Relaxed structures from a DFT study of an O vacancy near the interface of orthorhombic HfO2(100) on amorphous Al2O3

They can include metastable forms and reference structures, such as a clean host or a free molecule. Learned potentials proposed many of the starting structures, and made any amorphous part.

A periodic cell (Al108Hf100O361, charge +2), relaxed in HSE06:
569
Lattice="11.312 11.2991 0 -11.2096 11.2991 0 0 0 24.4026" pbc="T T T"
O -6.582 10.662 0.01
O -4.094 15.282 0.021
O 3.585 8.123 0.141
O -7.669 8.183 0.09
O -3.721 8.64 0.087
O 7.375 8.68 0.117
O 4.464 10.71 0.084
O -4.996 12.929 0.1
O 6.183 12.883 0.082
O 1.415 14.729 0.149
O -2.666 6.074 0.17
O -6.527 15.756 0.249
O 4.74 15.786 0.239
O -2.6 17.432 0.166
O 9.88 10.03 0.333
O -8.891 11.366 0.279
O 1.461 3.215 0.375
O -1.179 10.047 0.356
O 1.827 10.969 0.53
O -2.206 13.516 0.518
O 9.006 13.48 0.548
O -0.079 17.865 0.513
O -0.16 6.44 0.552
Hf -4.803 11.108 0.92
Hf 6.362 11.054 0.942
Hf 4.199 17.694 1.032
Hf 4.12 6.336 1.072
Hf 1.951 12.991 1.112
Hf -2.358 15.57 1.138
Hf -2.447 4.233 1.159
Hf -0.194 8.323 1.203
Hf -0.159 19.711 1.259
Hf -7.904 9.772 1.404
Hf 1.123 16.418 1.389
Hf 1.048 5.044 1.478
Hf -3.714 7.204 1.502
Hf 3.232 9.691 1.485
Hf -1.334 11.925 1.542
Hf -9.208 12.909 1.518
Hf 5.556 14.334 1.46
Hf -5.611 14.378 1.497
Hf -3.701 18.502 1.497
Hf 9.833 11.912 1.571
O 3.807 13.112 1.816
O -7.307 13.202 1.914
O -3.064 10.893 1.963
O 8.101 10.91 1.99
O 1.62 20.062 2.05
O -0.671 4.018 2.114
O 1.533 8.547 2.08
O -0.597 15.425 2.104
O -5.346 6.188 2.218
O 5.904 6.152 2.228
O -1.812 7.905 2.416
O -1.807 19.229 2.389
O 0.353 1.106 2.542
O 2.8 5.598 2.538
O -6.164 10.245 2.464
O 5.075 10.181 2.458
O 0.506 12.473 2.482
O 7.328 14.719 2.542
O 2.849 16.985 2.494
O -3.858 14.743 2.568
O -7.38 8.024 2.686
O 3.849 7.956 2.736
O -5.072 12.529 2.699
O 6.079 12.517 2.689
O 1.689 14.728 2.747
O -2.916 5.654 2.788
O -0.685 10.247 2.836
O -2.866 16.981 2.784
O -0.676 21.499 2.805
O 1.61 3.363 2.89
O -8.627 11.127 2.987
O 0.411 6.333 3.141
O -4.156 8.541 3.096
O 7.078 8.51 3.12
O 2.66 10.875 3.147
O 0.46 17.792 3.07
O -1.798 13.074 3.215
O 9.395 13.059 3.238
O 4.924 15.258 3.212
O -6.287 15.259 3.268
Hf -2.458 9.644 3.682
Hf 8.756 9.616 3.692
Hf 4.379 11.939 3.72
Hf -6.781 11.981 3.733
Hf 2.198 18.746 3.737
Hf -0.2 2.89 3.831
Hf -4.686 5.122 3.842
Hf 2.115 7.397 3.795
Hf -0.078 14.207 3.76
Hf -4.61 16.436 3.871
Hf -1.41 6.359 4.084
Hf -5.92 8.627 4.082
Hf 5.308 8.619 4.096
Hf -10.459 10.847 4.102
Hf 0.82 10.865 4.109
Hf 7.559 13.136 4.082
Hf -3.622 13.156 4.089
Hf 3.116 15.396 4.099
Hf -1.342 17.653 4.054
Hf 3.101 4.078 4.155
O -3.531 11.08 4.634
O 7.695 11.074 4.638
O 3.223 13.328 4.619
O 1.028 20.138 4.644
O -1.296 4.335 4.694
O -5.82 6.596 4.69
O 5.442 6.592 4.716
O 0.96 8.822 4.658
O -7.994 13.326 4.656
O -1.221 15.632 4.668
O 0.161 1.285 5.133
O 2.421 5.82 5.139
O -2.069 8.098 5.079
O -6.569 10.376 5.087
O 4.682 10.369 5.113
O 0.222 12.611 5.117
O 2.467 17.152 5.087
O -2.011 19.387 5.063
O -4.274 14.85 5.189
O 6.959 14.845 5.175
O -7.699 8.113 5.339
O 1.314 3.535 5.432
O -3.197 5.823 5.361
O 3.548 8.099 5.369
O -0.91 10.347 5.409
O 10.343 10.342 5.389
O -5.396 12.608 5.353
O 5.826 12.603 5.351
O 1.369 14.862 5.374
O -3.126 17.126 5.364
O -0.18 6.561 5.822
O -4.662 8.836 5.804
O 6.598 8.835 5.81
O -9.156 11.055 5.789
O 2.089 11.066 5.843
O -2.383 13.342 5.837
O 8.859 13.341 5.826
O 4.366 15.599 5.837
O -0.125 17.864 5.801
O -6.876 15.597 5.874
Hf -2.559 4.083 6.409
Hf 4.215 6.354 6.41
Hf -0.291 8.608 6.386
Hf -4.755 10.865 6.375
Hf 6.484 10.867 6.378
Hf -9.252 13.083 6.396
Hf 1.999 13.102 6.384
Hf -2.486 15.389 6.403
Hf 4.263 17.654 6.38
Hf -0.24 19.903 6.374
Hf 0.961 5.127 6.733
Hf -3.524 7.399 6.708
Hf -8.002 9.664 6.723
Hf 3.249 9.666 6.738
Hf -1.254 11.92 6.718
Hf 9.99 11.917 6.715
Hf -5.719 14.168 6.749
Hf 5.516 14.171 6.735
Hf 1.014 16.438 6.708
Hf -3.474 18.698 6.708
O -5.209 6.24 7.248
O -0.733 3.973 7.312
O 6.062 6.237 7.261
O 1.531 8.551 7.298
O -2.963 10.779 7.303
O 8.289 10.776 7.3
O -7.429 13.008 7.301
O 3.819 13.006 7.294
O -0.663 15.276 7.3
O 1.585 19.856 7.281
O 0.471 1.111 7.718
O 2.738 5.647 7.709
O 0.529 12.421 7.722
O 2.785 16.959 7.683
O -1.704 19.231 7.737
O -1.755 7.929 7.751
O -6.209 10.174 7.767
O 5.048 10.169 7.786
O -3.949 14.707 7.762
O 7.291 14.705 7.753
O 1.612 3.372 8.043
O -2.843 5.652 7.968
O -7.364 7.927 7.963
O 3.895 7.921 7.976
O -0.635 10.163 8.002
O -5.069 12.442 8.006
O 6.18 12.444 8.003
O 1.67 14.681 8.019
O -2.782 16.951 7.964
O -0.588 21.459 7.988
O -4.095 8.486 8.449
O 0.448 17.569 8.44
O 0.395 6.266 8.458
O 7.165 8.479 8.457
O -8.561 10.767 8.474
O 2.704 10.755 8.504
O 9.431 13.05 8.475
O -1.82 13.051 8.482
O -6.301 15.256 8.494
O 4.946 15.265 8.479
Hf -0.188 2.844 9.025
Hf -4.657 5.133 8.992
Hf 2.123 7.357 8.987
Hf 8.837 9.671 9.043
Hf -6.82 11.869 9.018
Hf 4.432 11.876 9.024
Hf -0.129 14.15 9.022
Hf -4.597 16.431 8.997
Hf 2.179 18.655 8.976
Hf -2.424 9.674 9.05
Hf -1.41 6.363 9.341
Hf -10.424 10.762 9.275
Hf 0.837 10.769 9.29
Hf -1.353 17.657 9.335
Hf 3.1 3.987 9.352
Hf -5.884 8.537 9.383
Hf 5.375 8.541 9.386
Hf -3.622 13.132 9.407
Hf 7.628 13.135 9.404
Hf 3.146 15.291 9.35
O -5.907 6.5 9.815
O 5.349 6.499 9.817
O 0.941 8.763 9.915
O -8.009 13.246 9.922
O 3.239 13.253 9.919
O 0.993 20.056 9.898
O -1.212 4.341 9.996
O -3.562 11.106 9.957
O 7.696 11.108 9.956
O -1.18 15.632 9.98
O 2.437 5.714 10.221
O 2.495 17.021 10.217
O 0.195 1.184 10.279
O 0.249 12.496 10.284
O -4.235 14.866 10.347
O 7.034 14.874 10.338
O -1.997 8.092 10.401
O -1.944 19.384 10.389
O -3.226 5.851 10.52
O -6.529 10.296 10.476
O 4.729 10.305 10.493
O -3.179 17.15 10.513
O -7.743 8.03 10.629
O 3.51 8.038 10.627
O -0.979 10.388 10.601
O 10.278 10.377 10.587
O 1.311 3.45 10.69
O -5.484 12.618 10.675
O 5.774 12.631 10.673
O 1.358 14.767 10.693
O -4.527 8.84 11.002
O 6.726 8.847 11.009
O 8.901 13.318 11.148
O -0.196 6.591 11.176
O -9.16 10.872 11.162
O 2.093 10.884 11.183
O -2.363 13.315 11.155
O -6.878 15.523 11.223
O 4.389 15.526 11.203
O -0.138 17.879 11.17
Hf -9.332 12.846 11.482
Hf 1.922 12.862 11.495
Hf -2.665 4.137 11.627
Hf 4.086 6.262 11.589
Hf -0.25 8.713 11.622
Hf -2.612 15.433 11.623
Hf 4.139 17.557 11.598
Hf -0.189 20.001 11.616
Hf -4.762 10.803 11.671
Hf 6.502 10.816 11.668
Hf 0.792 5.022 11.853
Hf -3.415 7.376 11.941
Hf 0.85 16.328 11.885
Hf -3.363 18.678 11.931
Hf -7.88 9.507 12.084
Hf 3.386 9.519 12.08
Hf -1.237 11.906 12.146
Hf 10.025 11.892 12.126
Hf -5.876 14.016 12.165
Hf 5.374 14.032 12.178
O -5.371 6.772 12.33
O 5.888 6.771 12.33
O -0.853 4.083 12.639
O -0.801 15.377 12.631
O 2.346 5.9 12.69
O -2.861 10.617 12.66
O 8.399 10.62 12.659
O -7.805 13.24 12.721
O 3.46 13.255 12.72
O 2.422 17.187 12.711
O 1.485 8.504 12.77
O 1.55 19.788 12.754
O 0.403 1.608 12.895
O 0.453 12.914 12.908
O -4.124 14.684 12.939
O 7.141 14.685 12.939
O -2.942 5.678 13.081
O -1.603 8.049 13.109
O -0.213 10.301 13.103
O -2.885 16.978 13.057
O -1.562 19.347 13.088
O -0.148 21.595 13.073
O -6.065 9.777 13.153
O 5.201 9.778 13.176
O -5.086 12.218 13.169
O 6.158 12.224 13.164
O -7.449 7.684 13.407
O 3.807 7.691 13.36
Al 5.61 7.767 13.849
O -3.882 8.206 13.813
O 7.369 8.2 13.815
O -1.872 1.922 13.88
Al -0.342 2.92 13.902
O 1.365 3.852 13.858
Al -5.637 7.734 13.87
O -8.407 10.394 13.869
O 2.854 10.4 13.873
O -1.816 13.228 13.888
Al -0.283 14.245 13.921
O 1.42 15.142 13.879
Al 2.105 7.153 13.969
Al -2.594 9.466 14.035
Al 8.652 9.463 14.037
Al 2.156 18.428 14.012
Al -8.332 14.148 14.144
Al 2.941 14.171 14.148
O -6.79 15.014 14.12
O 4.463 15.066 14.098
Al 1.187 9.874 14.168
Al 1.238 21.168 14.16
Al -3.326 13.991 14.328
Al 7.94 13.999 14.326
O 0.326 6.333 14.449
O 0.37 17.621 14.408
Al -3.586 5.7 14.723
Al -1.116 7.315 14.71
Al -3.523 17.005 14.691
Al -1.056 18.617 14.694
O -5.335 6.038 14.779
O 5.942 6.04 14.774
Al -4.823 11.611 14.793
Al 6.428 11.622 14.785
Al -7.047 9.881 14.951
Al 4.207 9.914 14.961
Al 4.541 5.086 15.141
O 2.822 5.823 15.242
O -3.477 10.505 15.226
O 7.751 10.503 15.217
Al 4.518 16.431 15.167
Al 0.909 4.881 15.321
O 1.612 8.371 15.272
O 2.804 17.08 15.334
O 1.598 19.677 15.258
O -3.195 4.1 15.405
O -1.238 8.999 15.396
O -3.152 15.408 15.378
Al 1.02 16.228 15.369
O -1.217 20.304 15.361
O -5.975 8.475 15.455
O 5.219 8.461 15.455
O -4.255 13.096 15.473
O 7.007 13.102 15.462
O -8.942 13.439 15.531
O 2.407 13.383 15.523
O -0.506 3.8 15.562
O -10.502 10.931 15.6
O 0.793 10.908 15.637
O -0.444 15.139 15.557
O -2.343 6.549 15.726
O -2.298 17.848 15.704
O -6.207 11.257 15.751
O 5.054 11.28 15.768
O -8.012 9.846 16.472
O 3.238 9.921 16.499
Al -9.604 12.211 16.469
Al 1.73 12.187 16.482
Al -1.93 3.926 16.646
Al -0.257 9.889 16.59
Al -1.88 15.281 16.615
Al -0.245 21.21 16.552
O 4.381 4.89 16.935
Al 6.096 8.094 16.945
Al 2.233 8.625 16.919
Al -3.036 10.243 16.91
Al 8.165 10.248 16.91
O 4.487 16.15 16.918
Al 2.243 19.888 16.912
Al 2.891 5.808 17.033
Al -5.126 8.09 16.955
O 1.227 5.193 17.147
Al -3.921 13.276 17.163
Al 7.331 13.264 17.154
O -2.169 13.624 17.232
O 1.202 16.498 17.193
O -2.237 2.284 17.286
O -3.386 8.573 17.31
O 7.825 8.569 17.273
O -4.601 6.407 17.399
O -1.443 10.838 17.445
O 9.76 10.833 17.411
Al -6.931 10.928 17.42
Al 2.959 16.923 17.429
O -4.616 17.718 17.417
Al 4.348 10.965 17.45
Al -2.686 18.134 17.618
O 0.433 1.366 17.747
Al -2.704 6.822 17.652
O -3.862 11.583 17.725
O 7.261 11.567 17.701
O 0.537 12.681 17.719
O 3.115 18.636 17.742
O 3.103 7.345 17.765
O 0.757 9.083 17.818
O -8.444 11.902 17.766
O 2.861 11.955 17.84
O 0.758 20.424 17.787
O -5.907 9.341 17.888
O 5.342 9.367 17.877
O -4.813 14.5 17.892
O 6.461 14.478 17.92
Al -5.327 16.13 17.897
Al 5.969 16.126 17.879
O -2.26 5.031 17.975
O -2.293 16.345 17.961
Al -1.131 12.509 18.134
Al 10.077 12.452 18.249
O -0.933 18.401 18.234
O -0.878 7.059 18.282
Al 0.282 5.741 18.57
Al 0.263 17.111 18.575
O -6.106 11.564 18.88
O 5.063 11.484 19.044
Al -9.568 12.33 19.104
Al 1.691 12.403 19.137
Al 0.123 8.217 19.307
O 3.136 16.618 19.255
Al 0.08 19.586 19.277
Al -4.29 11.345 19.42
Al 6.933 11.4 19.431
O 1.39 6.799 19.479
O 1.246 18.262 19.486
Al -6.278 9.156 19.567
Al 5.019 9.288 19.569
O 5.875 16.231 19.637
O -3.271 6.767 19.693
O -1.098 13.362 19.735
O 1.682 14.148 19.705
O -0.443 15.998 19.744
O -5.537 16.224 19.651
O -3.319 18.053 19.721
Al 3.095 18.5 19.714
O -1.13 2.115 19.793
O -0.416 4.682 19.769
O -6.281 7.43 19.839
O -8.058 9.14 19.787
O 3.228 9.305 19.807
O 1.646 2.695 19.876
Al -2.23 5.105 19.942
Al 3.019 7.508 19.909
O 4.898 7.511 19.87
O 8.803 11.505 19.859
Al -2.247 16.413 19.932
O -10.728 11.146 19.976
O 0.534 11.116 19.953
O -1.38 8.814 20.148
O -2.509 11.412 20.072
O -1.457 20.148 20.076
O 4.461 14.118 20.245
Al 3.067 15.168 20.202
O -3.197 3.696 20.308
Al -4.957 6.432 20.317
Al 6.204 6.433 20.317
O -4.462 12.873 20.338
O -3.185 14.974 20.278
O -4.916 9.989 20.363
O 6.454 9.98 20.366
O -8.36 11.8 20.366
Al -6.612 12.218 20.397
Al 4.454 12.38 20.427
O 6.807 12.906 20.351
O -6.745 13.98 20.353
Al 0.091 14.47 20.377
Al -5.02 14.651 20.434
Al 6.269 14.667 20.403
Al 0.069 3.158 20.46
O 2.765 11.905 20.514
Al -1.055 10.535 20.622
Al 10.172 10.528 20.551
Al -2.684 13.242 20.625
Al 8.589 13.283 20.622
Al -9.184 10.191 20.716
Al 2.019 10.271 20.743
O 0.955 8.795 20.905
O 0.834 20.238 20.971
Al -2.364 7.641 21.13
Al -8.27 14.097 21.08
Al -2.36 18.951 21.12
O -1.948 5.948 21.56
O -1.934 17.261 21.551
O 3.016 7.167 21.813
O 3.087 18.457 21.77
O 2.547 15.586 21.897
O 2.355 4.219 22.031
O -4.808 6.224 22.049
O 7.661 8.609 22.039
O -3.501 8.688 22.001
O -6.238 11.574 22.009
O 4.988 11.617 21.954
O -4.915 17.523 22.048
Al -4.981 10.272 22.134
Al 6.225 10.281 22.099
O 0.242 14.056 22.087
O 0.089 2.731 22.18
O 6.152 14.822 22.226
O 9.986 10.56 22.281
O -5.051 14.814 22.255
O 0.465 6.345 22.439
Al 0.274 8.102 22.387
O -8.448 10.06 22.362
O 2.719 10.103 22.414
O -0.903 10.476 22.364
O 8.657 13.349 22.406
O -2.517 13.387 22.393
O 0.535 17.671 22.45
Al 0.348 19.419 22.433
O -5.941 8.814 22.51
O 5.207 8.873 22.516
Al 2.107 5.861 22.647
O -8.41 13.11 22.642
Al 2.191 17.194 22.611
Al -7.636 8.533 22.755
Al 3.517 8.557 22.848
O -1.416 7.945 22.919
Al 1.811 14.295 22.886
O -1.38 19.286 22.859
Al 1.572 2.98 23.1
Al -4.646 7.742 23.078
Al 6.473 7.738 23.083
Al 3.648 11.465 23.122
Al -7.676 11.485 23.174
Al -1.224 5.98 23.307
Al -3.979 13.822 23.339
Al 7.166 13.784 23.299
Al -1.187 17.325 23.277
Al -1.233 2.442 23.445
Al -2.423 9.537 23.382
Al 8.666 9.499 23.372
O -3.807 10.838 23.381
O 7.322 10.828 23.374
O 2.762 12.934 23.399
Al -1.064 13.794 23.415
Al -5.216 16.263 23.386
Al 6.075 16.278 23.376
Al -0.076 21.965 23.598
O -1.212 4.202 23.826
O 0.862 8.893 23.812
Al 0.305 10.649 23.792
O -1.175 15.555 23.781
O 0.804 20.434 23.811
O -0.229 1.017 24.191
O -0.086 12.406 24.196
O 5.864 6.641 24.315
O -5.367 6.669 24.291
O 2.497 17.133 24.334
O 2.394 5.755 24.378
O 7.152 15.229 24.396
